Simulation summary

The V_Al-Y_Al associate in aluminum nitride (charge -2, spin 1/2, about Cs symmetry, nucleus: N with 3 Al at 1.80 to 1.82 Å, 3.44 Å from the atom with the most spin, mean of 2 alike) was studied in r2SCAN on HSE06 geometries (remark: in a test radical the isotropic part was over 25% off the all-electron value), where its isotropic ¹⁴N hyperfine coupling a equals 2.20 MHz and its axial ¹⁴N hyperfine coupling b (A∥ = a + 2b) equals 1.22 MHz.